Crystal & Case & Method & Nuclear quadrupole coupling constant (NQCC) of gallium-69 [MHz] & Site spin magnetisation (Voronoi-cell integration) [electrons] \\
\hline
gallium nitride (GaN) & hydrogen-lithium pair (Hᵢ–Li_Ga), charge 0, spin 1/2, about Cs symmetry, nucleus: Ga with 4 N at 1.92 to 1.94 Å, 1.94 Å from the atom with the most spin, mean of 2 alike & DD-PBE0 on HSE06 geometries & 13.0 & -0.006 \\